DFT results

| Crystal | Space group | Case | Theory | Remark | Result |
|---|---|---|---|---|---|
| ZrHfCS | P-3m1, #164 | neutral V_{Hf}, 32-atom supercell | r2SCAN meta-GGA | - | D(E) averaged from about 0.4 eV below to about 0.4 eV above EF 0.248 states/eV per atom |
| In2Pt3 | P6_3/mmc, #194 | Lu_{In} (site 1 of 3), 1 of 16 replaced | PET-OMat-S (machine-learned potential) | - | substitution energy -1.7 eV |
| perovskite cadmium metastannate | - | Au_{Cd}, 1 of 8 replaced | r2SCAN meta-GGA | - | net spin magnetic moment per cell 1 μB; max. atomic spin moment ms 0.500 μB |
| Cs2Sr2AsSb | P4mm | neutral Sr-on-Cs antisite (14-fold site), 24-atom cell, from the pure elements | r2SCAN meta-GGA | - | E_f 1.1 eV |
| Cd4Mg2S3Se3 | P2/m, #10 | Cl_{Se} (next to 2 Cd and 4 Mg), 1 of 6 replaced | DFT (PBEsol) | - | substitution energy -0.5 eV |
| PtHf2S4Se2 | P3m1, #156 | As_{Se} (next to 3 Hf), with 12.5% arsenic | DFT-LDA | doubtful | net spin magnetic moment per cell 0.121 μB; max. atomic spin moment ms 0.018 μB |
| germanium dioxide | C2/m, #12 | (001) surface plane, 15.1 Å thick layer | HSE06 hybrid DFT | - | CBM depth below vacuum 5.1 eV |
| CdLiPSe4 | I-4, #82 | (100) surface plane, 12.4 Å thick layer | HSE06 hybrid DFT | - | ionization potential 6.5 eV |